Simulation summary

Formula; Space group; Functional; Result
NaMg2(SO3)2(OH)·H2O; P-1; r2SCAN and r2SCAN+rVV10; static relative permittivity 6.1
tin oxide SnO2; Pbcn; r2SCAN; "s11(0 K) 7.26 1/TPa; s22(0 K) 5.24 1/TPa; s33(0 K) 3.83 1/TPa; s12(0 K) -3.02 1/TPa; s13(0 K) -1.90 1/TPa; s23(0 K) -0.61 1/TPa"